At the r2SCAN level, delafossite AgAlO$_2$ (R-3m) shows a calculated E$_g$ (direct) of 3.355 eV.